Relaxed structures from a DFT study of an O vacancy near the interface of Al2O3 on Ga-terminated GaAs(001)

They can include metastable forms and reference structures, such as a clean host or a free molecule. Learned potentials proposed many of the starting structures, and made any amorphous part.

A periodic cell (Al56As48Ga56H2O94, charge +2), relaxed in r2SCAN:
256
Lattice="11.3358 0 0 0 11.3358 0 -0.0466 0.1965 31.2178" pbc="T T T"
Ga 8.693 8.72 0.136
Ga 2.612 8.832 0.208
Ga 8.228 2.778 0.279
Ga 0.145 11.276 0.297
Ga 5.766 5.492 0.409
Ga 5.314 0.508 0.469
Ga 3.011 3.036 0.887
As 9.867 4.324 1.401
As 7.079 7.295 1.447
As 1.315 7.18 1.483
As 4.129 10.097 1.659
As 9.935 10.064 1.72
As 1.398 1.477 1.762
As 7.01 1.48 1.859
As 4.444 4.44 2.099
Ga 8.483 5.777 2.921
Ga 11.275 2.989 3.009
Ga 5.635 8.647 2.985
Ga 2.73 5.867 3.092
Ga 0.001 8.558 3.062
Ga 2.798 0.105 3.206
Ga 8.49 0.051 3.186
Ga 5.781 2.936 3.408
As 9.884 7.147 4.438
As 9.891 1.573 4.486
As 1.361 4.365 4.471
As 4.207 7.27 4.46
As 1.369 9.994 4.528
As 7.032 9.975 4.516
As 4.226 1.503 4.614
As 7.198 4.456 4.583
Ga 11.296 0.114 5.909
Ga 5.628 5.821 5.897
Ga 11.292 5.766 5.916
Ga 8.473 8.552 5.909
Ga 5.65 0.074 5.988
Ga 2.776 2.954 5.952
Ga 8.534 2.964 5.982
Ga 2.813 8.628 5.952
As 7.076 1.533 7.344
As 4.227 4.381 7.314
As 1.385 7.188 7.328
As 9.885 10.01 7.304
As 1.37 1.507 7.352
As 9.924 4.36 7.388
As 7.042 7.183 7.357
As 4.222 10.01 7.384
Ga 8.486 0.089 8.743
Ga 2.809 5.779 8.748
Ga 2.791 0.086 8.783
Ga 5.627 2.943 8.752
Ga 11.301 2.914 8.793
Ga 8.454 5.749 8.776
Ga 5.638 8.598 8.795
Ga 11.306 8.611 8.756
As 1.402 4.342 10.142
As 4.225 1.502 10.162
As 9.879 1.481 10.199
As 7.039 4.332 10.203
As 4.202 7.192 10.197
As 9.873 7.188 10.157
As 1.382 10.003 10.217
As 7.078 10.025 10.165
Ga 11.314 5.762 11.531
Ga 5.66 0.089 11.578
Ga 11.303 0.088 11.643
Ga 2.773 2.896 11.55
Ga 8.425 2.861 11.619
Ga 5.624 5.782 11.602
Ga 8.47 8.601 11.592
Ga 2.795 8.584 11.668
As 4.168 4.318 12.926
As 9.917 4.308 12.911
As 1.391 1.525 13.043
As 1.337 7.123 13.037
As 7.022 7.237 13.017
As 4.273 10.036 13.025
As 9.898 9.968 13.046
As 7.011 1.454 13.094
Ga 8.512 5.749 14.236
Ga 2.893 0.148 14.425
Ga 5.502 2.938 14.394
Ga 11.278 2.963 14.433
Ga 2.745 5.63 14.389
Ga -0.015 8.579 14.498
Ga 5.609 8.622 14.54
Ga 8.451 11.308 14.484
As 7.03 4.412 15.571
As 9.894 1.46 15.806
As 9.84 7.038 15.827
As 4.106 7.074 15.753
As 1.605 9.948 15.792
As 4.112 1.644 15.974
As 1.341 4.302 15.963
As 7.112 9.94 16.075
Ga 8.227 2.846 16.892
Ga 0.224 0.149 17.011
Ga 5.686 5.786 17.041
Ga 5.789 0.361 17.171
Ga 0.135 5.96 17.338
Ga 8.244 8.022 17.371
Ga 2.741 8.302 17.386
Ga 2.362 2.703 17.591
O 6.96 1.754 17.885
O 6.652 7.19 17.947
O 0.97 7.63 17.905
H 5.043 4.793 18.069
O 1.24 1.261 18.224
O 8.675 3.668 18.471
O 11.094 10.411 18.463
O 4.202 8.343 18.612
O 4.731 11.141 18.617
O 9.497 7.974 18.873
Al 11.227 8.701 18.86
O 2.807 3.873 19
O 11.227 5.085 18.967
O 2.144 10.045 19.413
Al 7.519 2.411 19.494
Al 5.794 7.611 19.537
Al 1.03 11.363 19.622
Al 9.992 3.869 19.698
Al 3.82 9.703 19.718
Al 5.211 0.697 20.006
O 6.351 3.748 20.102
Al 4.341 3.989 20.114
Al 1.386 4.707 20.107
O 6.909 0.694 20.284
O 9.098 2.304 20.346
O 4.88 6.044 20.28
O 0.303 3.194 20.394
O 1.783 6.539 20.363
O 7.335 6.878 20.38
O 6.08 9.245 20.44
O 4.346 2.141 20.623
Al 8.888 7.647 20.56
O 11.287 8.537 20.664
Al 7.195 5.179 20.797
O 10.878 11.27 20.829
O 9.016 4.904 20.889
Al 3.399 6.697 21.029
O 1.801 0.99 21.096
O 3.778 8.424 21.117
O 8.715 9.315 21.134
O 4.281 10.934 21.123
Al 7.32 10.456 21.167
O 2.997 4.58 21.293
Al 9.724 1.128 21.383
Al 0.505 7.007 21.517
Al 10.368 9.776 21.594
Al 3.417 1.052 21.709
Al 0.876 2.323 21.768
O 0.27 5.231 21.895
O 9.843 7.091 22.117
O 8.542 0.215 22.211
Al 4.981 9.256 22.159
O 6.712 5.191 22.525
Al 9.889 5.244 22.462
O 10.731 1.858 22.665
O 6.429 10.322 22.817
O 3.436 6.563 22.918
O 1.982 2.921 23.033
O 5.987 7.87 23
Al 2.809 4.612 23.081
O 6.618 2.087 23.203
Al 5.322 6.19 23.247
O 0.964 7.616 23.151
O 8.954 3.854 23.344
O 3.908 0.818 23.388
O 10.66 9.653 23.357
Al 7.172 3.767 23.477
O 4.502 4.387 23.534
O 3.688 9.358 23.58
Al 7.601 0.394 23.699
Al 10.548 7.631 23.867
Al 2.579 7.901 23.902
Al 9.817 2.499 24.034
Al 7.071 8.925 24.014
O 1.465 0.595 24.239
Al 5.259 1.59 24.192
O 10.394 5.829 24.255
Al 0.348 10.605 24.445
Al 3.062 10.833 24.413
Al 1.464 2.344 24.638
O 8.726 7.913 24.639
O 8.157 10.269 24.585
O 1.918 4.797 24.711
O 8.718 1.417 24.81
O 11.184 3.089 24.968
O 5.251 6.255 25.012
O 1.723 9.629 24.996
O 6.706 4.131 25.137
Al 0.2 4.844 25.089
O 6.348 0.523 25.172
Al 4.894 4.42 25.262
O 4.554 2.618 25.398
Al 9.434 9.503 25.452
O 10.93 8.215 25.624
O 6.11 8.935 25.598
O 2.309 7.234 25.673
O 10.6 10.842 25.807
O 3.942 11.354 25.897
Al 5.896 7.281 26.23
Al 1.259 8.517 26.309
Al 5.636 10.518 26.346
Al 7.762 1.124 26.354
O 1.994 2.265 26.358
Al 8.944 7.296 26.404
Al 2.289 5.602 26.496
Al 3.685 1.688 26.555
O 3.837 4.78 26.621
O 7.457 6.356 26.58
Al 7.354 4.466 26.747
O 0.474 5.218 26.8
O 7.914 2.775 26.96
O 8.823 8.971 27.076
Al 10.546 11.121 27.548
O 4.75 7.241 27.568
O 6.72 11.473 27.553
O 9.092 0.734 27.776
Al 0.849 2.329 27.778
O 9.879 6.832 27.831
O 2.108 9.084 27.771
O 4.822 9.861 27.833
O 5.993 4.516 27.859
O 10.654 3.197 28.017
O 0.691 0.592 28.051
O 4.361 1.678 28.157
Al 10.469 5.168 28.171
Al 4.471 5.563 28.197
Al 8.995 2.633 28.367
O 2.647 5.737 28.419
Al 3.769 8.53 28.35
O 11.02 9.676 28.419
O 8.566 4.58 28.499
Al 9.64 8.57 28.729
Al 4.798 11.318 28.781
Al 1.443 10.385 28.925
O 1.928 2.97 29.023
Al 7.687 11.47 29.185
Al 6.906 4.878 29.319
O 3.013 11.362 29.308
Al 3.17 1.798 29.503
Al 1.766 4.756 29.583
O 0.092 5.367 29.643
O 8.45 9.861 29.666
O 8.254 1.913 29.833
O 5.422 5.84 29.785
O 3.536 8.454 30.029
O 6.025 11.464 30.04
H 10.75 0.922 30.351
O 9.78 7.717 30.381
O 1.173 10.133 30.681
O 4.047 2.053 30.982
O 7.058 4.36 30.953
O 2.358 4.626 31.14
Ga 10.873 6.332 31.209

A periodic cell (Al56As48Ga56H2O94, charge +1, net moment 1 μB), relaxed in r2SCAN:
256
Lattice="11.3358 0 0 0 11.3358 0 -0.0466 0.1965 31.2178" pbc="T T T"
Ga 8.677 8.708 0.147
Ga 2.599 8.822 0.22
Ga 8.207 2.759 0.281
Ga 0.136 11.268 0.301
Ga 5.74 5.45 0.396
Ga 5.297 0.496 0.476
Ga 2.971 3.027 0.883
As 9.846 4.312 1.398
As 7.051 7.271 1.442
As 1.289 7.16 1.476
As 4.114 10.086 1.675
As 9.916 10.061 1.728
As 1.375 1.465 1.784
As 6.99 1.47 1.875
As 4.408 4.428 2.098
Ga 8.465 5.768 2.912
Ga 11.249 2.986 3.01
Ga 5.62 8.63 2.984
Ga 2.705 5.866 3.085
Ga 11.319 8.546 3.053
Ga 8.472 0.045 3.193
Ga 2.784 0.095 3.217
Ga 5.756 2.933 3.405
As 9.865 7.14 4.439
As 9.873 1.567 4.496
As 1.343 4.36 4.474
As 4.189 7.259 4.465
As 1.35 9.981 4.533
As 7.016 9.963 4.522
As 4.21 1.498 4.624
As 7.178 4.45 4.583
Ga 11.282 0.108 5.911
Ga 5.614 5.816 5.898
Ga 11.276 5.763 5.916
Ga 8.46 8.544 5.911
Ga 5.638 0.068 5.99
Ga 2.759 2.952 5.954
Ga 8.515 2.962 5.983
Ga 2.799 8.622 5.954
As 4.213 4.377 7.321
As 1.37 7.183 7.334
As 9.872 10.005 7.311
As 1.357 1.503 7.359
As 7.062 1.529 7.351
As 9.909 4.357 7.393
As 7.029 7.178 7.363
As 4.208 10.006 7.391
Ga 8.477 0.088 8.748
Ga 2.781 0.086 8.789
Ga 5.616 2.941 8.757
Ga 11.29 2.913 8.797
Ga 8.444 5.747 8.783
Ga 2.799 5.779 8.753
Ga 5.628 8.595 8.8
Ga 11.295 8.609 8.762
As 1.392 4.342 10.148
As 4.215 1.503 10.171
As 9.87 1.48 10.206
As 7.03 4.331 10.211
As 4.192 7.192 10.205
As 9.863 7.188 10.165
As 1.373 10.003 10.224
As 7.068 10.024 10.171
Ga 11.308 5.765 11.539
Ga 5.654 0.09 11.586
Ga 2.767 2.903 11.56
Ga 8.419 2.862 11.628
Ga 5.617 5.783 11.611
Ga 8.46 8.603 11.601
Ga 11.297 0.09 11.652
Ga 2.788 8.588 11.677
As 4.162 4.325 12.939
As 9.914 4.31 12.918
As 1.389 1.528 13.049
As 1.332 7.125 13.047
As 7.013 7.241 13.028
As 4.269 10.039 13.034
As 7.006 1.455 13.102
As 9.892 9.969 13.054
Ga 8.508 5.752 14.242
Ga 2.894 0.157 14.435
Ga 5.498 2.941 14.405
Ga 11.282 2.97 14.442
Ga 2.751 5.647 14.41
Ga -0.018 8.582 14.509
Ga 8.447 11.31 14.494
Ga 5.596 8.623 14.559
As 7.023 4.421 15.577
As 9.893 1.467 15.807
As 9.841 7.036 15.833
As 4.082 7.104 15.788
As 1.602 9.958 15.795
As 4.113 1.65 15.989
As 1.352 4.304 15.973
As 7.107 9.944 16.085
Ga 8.229 2.856 16.895
Ga 0.231 0.166 17.013
Ga 5.671 5.796 17.048
Ga 5.797 0.372 17.192
Ga 0.145 5.958 17.346
Ga 8.237 8.018 17.374
Ga 2.726 8.36 17.455
Ga 2.368 2.717 17.625
O 6.974 1.759 17.886
O 0.954 7.644 17.901
O 6.654 7.184 17.954
H 5.032 4.786 18.054
O 1.252 1.262 18.229
O 8.69 3.668 18.467
O 11.112 10.415 18.456
O 4.232 8.362 18.621
O 4.749 11.17 18.641
Al 11.2 8.706 18.848
O 9.488 7.979 18.872
O 2.815 3.875 19.032
O 11.238 5.075 18.961
O 2.193 10.042 19.37
Al 7.528 2.414 19.502
Al 5.8 7.614 19.55
Al 1.056 11.349 19.623
Al 10.004 3.864 19.699
Al 3.867 9.713 19.747
Al 5.216 0.72 20.04
O 6.362 3.754 20.095
Al 4.348 4.006 20.139
Al 1.367 4.734 20.161
O 6.918 0.71 20.296
O 9.105 2.307 20.348
O 4.893 6.039 20.268
O 1.826 6.572 20.337
O 0.309 3.174 20.402
O 7.337 6.887 20.389
O 6.087 9.261 20.438
Al 8.889 7.655 20.568
O -0.025 8.574 20.641
O 4.355 2.163 20.661
Al 7.204 5.184 20.803
O 10.887 11.284 20.817
O 9.026 4.915 20.872
O 1.823 0.964 21.096
Al 3.424 6.684 21.055
O 3.811 8.42 21.132
O 8.729 9.331 21.12
O 4.289 10.951 21.145
Al 7.33 10.466 21.183
O 3.022 4.615 21.325
Al 9.734 1.137 21.393
Al 0.54 7.05 21.483
Al 10.381 9.791 21.596
Al 3.426 1.073 21.75
Al 0.885 2.29 21.769
O 0.296 5.261 21.775
O 9.871 7.109 22.081
O 8.557 0.217 22.221
Al 5.003 9.251 22.194
Al 9.938 5.25 22.427
O 6.718 5.182 22.524
O 10.746 1.844 22.68
O 6.449 10.315 22.827
O 3.47 6.564 22.943
O 2.018 2.896 23.009
O 6.01 7.861 23.011
Al 2.841 4.601 23.123
O 1.005 7.638 23.116
O 6.653 2.089 23.222
O 8.997 3.843 23.302
Al 5.347 6.181 23.292
O 10.701 9.659 23.344
O 3.937 0.829 23.419
Al 7.221 3.771 23.484
O 4.527 4.387 23.593
O 3.709 9.37 23.593
Al 7.638 0.373 23.73
Al 10.584 7.622 23.855
Al 2.602 7.907 23.905
Al 7.102 8.897 24.037
Al 9.829 2.497 24.056
O 10.509 5.818 24.132
Al 5.304 1.589 24.216
O 1.485 0.606 24.26
Al 3.076 10.844 24.437
Al 0.364 10.609 24.461
Al 1.494 2.381 24.647
O 8.759 7.867 24.648
O 8.203 10.231 24.574
O 1.888 4.732 24.72
O 8.732 1.413 24.841
O 11.197 3.06 24.988
O 5.291 6.265 25.048
O 1.746 9.629 25.008
O 6.788 4.163 25.136
O 6.383 0.499 25.187
Al 0.14 4.826 25.154
Al 4.985 4.419 25.319
O 4.641 2.613 25.444
Al 9.452 9.448 25.482
O 10.97 8.188 25.612
O 6.108 8.951 25.598
O 2.33 7.213 25.656
O 10.61 10.808 25.821
O 3.963 11.365 25.918
Al 5.888 7.315 26.278
Al 1.283 8.493 26.305
Al 7.761 1.139 26.396
O 2.027 2.266 26.368
Al 8.974 7.197 26.442
Al 5.637 10.513 26.357
Al 2.304 5.577 26.493
Al 3.717 1.707 26.574
O 3.85 4.761 26.616
Al 7.536 4.539 26.717
O 7.402 6.463 26.707
O 0.524 5.219 26.832
O 7.888 2.765 27.032
O 8.852 8.939 27.084
O 4.708 7.242 27.581
Al 10.539 11.102 27.559
O 6.684 11.477 27.588
O 9.07 0.692 27.8
Al 0.854 2.311 27.774
O 6.056 4.553 27.794
O 2.099 9.066 27.783
O 4.82 9.845 27.844
O 9.909 6.874 27.924
O 0.695 0.574 28.044
O 10.659 3.152 28.022
Al 10.415 5.151 28.108
O 4.374 1.687 28.184
Al 4.491 5.543 28.178
Al 8.994 2.643 28.411
O 2.668 5.701 28.43
Al 3.757 8.525 28.373
O 11.016 9.684 28.469
O 8.588 4.536 28.659
Al 9.648 8.549 28.743
Al 4.829 11.32 28.77
Al 1.437 10.379 28.928
O 1.926 2.942 29.035
Al 7.695 11.457 29.202
Al 6.893 4.825 29.31
O 3.025 11.342 29.301
Al 3.167 1.774 29.509
Al 1.742 4.735 29.568
O 0.066 5.334 29.614
O 8.434 9.842 29.688
O 5.402 5.786 29.78
O 8.27 1.871 29.872
O 3.53 8.44 30.055
O 6.024 11.454 30.066
H 10.754 0.924 30.36
O 9.785 7.722 30.429
O 1.182 10.142 30.697
O 4.018 2.033 31.005
O 6.986 4.296 30.964
O 2.284 4.608 31.153
Ga 10.858 6.294 31.164

A periodic cell (Al56As48Ga56H2O94), relaxed in r2SCAN:
256
Lattice="11.3358 0 0 0 11.3358 0 -0.0466 0.1965 31.2178" pbc="T T T"
Ga 8.673 8.697 0.148
Ga 8.168 2.751 0.242
Ga 2.583 8.823 0.22
O 1.733 4.083 0.266
Ga 5.809 5.51 0.292
Ga 0.138 11.254 0.303
Ga 5.278 0.471 0.484
Ga 2.874 2.901 0.988
As 9.821 4.294 1.376
As 1.273 7.161 1.472
As 7.071 7.267 1.471
As 4.11 10.055 1.694
As 9.901 10.058 1.727
As 1.343 1.329 1.907
As 6.975 1.468 1.861
As 4.387 4.449 1.934
Ga 8.464 5.741 2.908
Ga 11.228 2.965 2.982
Ga 2.708 5.842 3.027
Ga 11.302 8.537 3.048
Ga 5.617 8.604 2.993
Ga 8.457 0.046 3.185
Ga 5.709 2.971 3.319
Ga 2.791 11.344 3.289
As 1.337 4.349 4.438
As 9.855 7.125 4.436
As 9.853 1.562 4.498
As 4.171 7.227 4.455
As 7.005 9.96 4.519
As 4.21 1.51 4.6
As 7.142 4.434 4.561
As 1.329 9.924 4.579
Ga 11.264 0.099 5.907
Ga 2.744 2.946 5.929
Ga 11.276 5.748 5.894
Ga 5.598 5.802 5.889
Ga 8.448 8.536 5.901
Ga 5.63 0.077 5.974
Ga 8.481 2.952 5.967
Ga 2.79 8.575 5.971
As 1.344 1.501 7.345
As 4.195 4.366 7.314
As 1.353 7.155 7.347
As 9.855 9.997 7.309
As 7.046 1.524 7.355
As 9.888 4.352 7.37
As 7.012 7.171 7.353
As 4.195 10.006 7.373
Ga 8.463 0.083 8.743
Ga 2.768 0.086 8.776
Ga 5.597 2.938 8.753
Ga 11.272 2.912 8.777
Ga 8.433 5.746 8.768
Ga 2.788 5.763 8.756
Ga 5.613 8.596 8.784
Ga 11.279 8.602 8.757
As 1.37 4.337 10.142
As 4.195 1.506 10.17
As 9.857 1.481 10.194
As 7.015 4.334 10.2
As 4.178 7.193 10.195
As 9.842 7.188 10.163
As 1.358 10.004 10.213
As 7.049 10.023 10.162
Ga 11.295 5.769 11.532
Ga 5.635 0.088 11.579
Ga 11.285 0.095 11.641
Ga 2.752 2.916 11.559
Ga 8.405 2.865 11.614
Ga 5.607 5.79 11.605
Ga 8.436 8.606 11.598
Ga 2.773 8.592 11.667
As 4.145 4.347 12.939
As 9.893 4.318 12.906
As 1.375 1.537 13.038
As 1.323 7.129 13.036
As 6.984 7.256 13.031
As 4.254 10.038 13.029
As 9.872 9.978 13.041
As 6.99 1.459 13.087
Ga 8.484 5.762 14.228
Ga 2.881 0.166 14.422
Ga 5.485 2.948 14.388
Ga 11.271 2.987 14.425
Ga 2.771 5.701 14.432
Ga 11.302 8.589 14.487
Ga 8.426 11.316 14.486
Ga 5.542 8.609 14.586
As 6.988 4.444 15.559
As 9.865 1.494 15.786
As 9.828 7.045 15.811
As 1.576 9.973 15.763
As 1.35 4.319 15.945
As 3.996 7.188 15.883
As 4.113 1.65 15.975
As 7.079 9.957 16.079
Ga 8.215 2.898 16.874
Ga 0.215 0.194 16.959
Ga 5.615 5.816 17.029
Ga 5.803 0.401 17.214
Ga 0.155 5.983 17.313
Ga 8.203 8.02 17.336
Ga 2.369 2.726 17.592
Ga 2.638 8.585 17.668
O 6.984 1.786 17.87
O 6.659 7.157 17.937
O 0.896 7.685 17.893
H 5.028 4.748 18.024
O 1.278 1.242 18.174
O 8.696 3.703 18.439
O 11.155 10.412 18.413
O 4.304 8.402 18.628
O 4.772 11.238 18.678
Al 11.099 8.706 18.807
O 11.244 5.095 18.918
O 9.422 8.007 18.854
O 2.814 3.89 18.988
O 2.303 9.985 19.203
Al 7.531 2.438 19.486
Al 5.808 7.624 19.524
Al 1.105 11.296 19.543
Al 10.017 3.883 19.665
Al 4.006 9.756 19.775
Al 5.192 0.794 20.1
O 6.379 3.786 20.069
Al 4.377 4.054 20.065
Al 1.371 4.757 20.119
O 4.907 6.068 20.199
O 6.906 0.761 20.301
O 9.119 2.317 20.3
O 0.328 3.173 20.334
O 1.864 6.604 20.281
O 7.332 6.917 20.389
O 6.06 9.312 20.419
Al 8.876 7.686 20.575
O -0.029 8.605 20.586
O 4.34 2.239 20.683
O 9.042 4.925 20.847
Al 7.23 5.205 20.793
O 10.881 11.288 20.759
O 1.844 0.885 20.987
Al 3.454 6.699 21.029
O 8.725 9.365 21.113
O 3.816 8.452 21.15
Al 7.32 10.504 21.185
O 4.266 11.021 21.176
Al 9.727 1.136 21.345
O 3.079 4.663 21.259
Al 0.555 7.074 21.411
Al 10.392 9.811 21.587
Al 0.889 2.213 21.655
O 0.304 5.288 21.663
Al 3.37 1.198 21.82
O 9.887 7.133 22.044
O 8.551 0.25 22.209
Al 4.999 9.284 22.236
Al 9.983 5.253 22.398
O 6.756 5.219 22.51
O 10.763 1.847 22.614
O 2.167 2.734 22.792
O 6.455 10.335 22.826
O 3.539 6.556 22.904
Al 2.985 4.47 23.015
O 1.029 7.681 23.023
O 6.023 7.882 23.02
O 6.656 2.107 23.24
O 9.003 3.843 23.282
Al 5.385 6.191 23.31
O 10.736 9.715 23.324
O 3.979 0.849 23.453
Al 7.213 3.796 23.486
O 4.638 4.371 23.601
O 3.707 9.405 23.601
Al 7.634 0.375 23.731
Al 10.629 7.605 23.829
Al 2.633 7.912 23.789
Al 9.838 2.465 23.998
O 10.582 5.812 24.056
Al 7.126 8.885 24.059
O 1.486 0.71 24.277
Al 5.317 1.636 24.265
O 2.052 4.422 24.538
Al 0.375 10.695 24.46
Al 3.066 10.901 24.455
Al 1.511 2.607 24.612
O 8.767 7.855 24.64
O 8.219 10.226 24.561
O 8.743 1.406 24.822
O 11.131 3.112 24.966
O 1.741 9.7 25.016
O 6.805 4.199 25.139
O 5.3 6.282 25.068
O 6.397 0.51 25.198
Al 4.987 4.461 25.404
O 4.659 2.657 25.513
Al 10.608 4.809 25.498
O 2.291 7.177 25.462
Al 9.474 9.43 25.466
O 10.99 8.178 25.574
O 6.117 8.956 25.61
O 10.602 10.807 25.813
O 3.97 11.393 25.939
Al 2.181 5.444 25.987
Al 1.316 8.467 26.225
Al 5.878 7.326 26.319
Al 7.781 1.143 26.394
O 2.015 2.315 26.376
Al 5.639 10.525 26.357
Al 8.992 7.166 26.456
Al 3.688 1.731 26.598
O 3.714 4.886 26.634
Al 7.626 4.561 26.679
O 0.562 5.218 26.734
O 7.398 6.487 26.75
O 7.904 2.77 27.027
O 8.879 8.933 27.073
Al 10.544 11.093 27.545
O 4.636 7.239 27.566
O 6.685 11.486 27.596
O 6.044 4.556 27.75
O 2.092 9.012 27.744
O 9.079 0.689 27.791
Al 0.868 2.301 27.779
O 4.83 9.84 27.839
O 0.707 0.554 28.02
O 10.681 3.157 28.023
O 9.935 6.899 27.957
Al 10.454 5.179 28.116
O 4.352 1.681 28.21
Al 4.496 5.543 28.231
Al 9.014 2.646 28.4
Al 3.753 8.534 28.374
O 11.014 9.692 28.486
O 8.627 4.544 28.639
Al 9.656 8.552 28.747
Al 4.835 11.316 28.763
Al 1.432 10.35 28.906
O 1.867 2.841 29.127
O 3.06 5.377 29.146
Al 6.956 4.885 29.238
Al 7.697 11.457 29.199
O 3.029 11.292 29.29
Al 3.145 1.72 29.533
O 0.125 5.365 29.595
O 5.699 6.055 29.701
O 8.431 9.84 29.693
Al 1.732 4.575 29.81
O 8.288 1.859 29.859
O 3.52 8.477 30.054
O 6.018 11.452 30.073
H 10.778 0.955 30.387
O 9.789 7.722 30.445
O 1.174 10.135 30.69
O 6.937 4.244 30.873
O 3.953 1.973 31.053
Ga 10.871 6.273 31.153
